compound; space group; system; theory; theoretical electronic band gap of the fully Na-deintercalated structure [eV]
NaTi2VO6; C2/m, No. 12; element: Na; r²SCAN+U; 1.67
Na2Mn(SO4)F2; P-1, No. 2; element: Na; r2SCAN; 0.97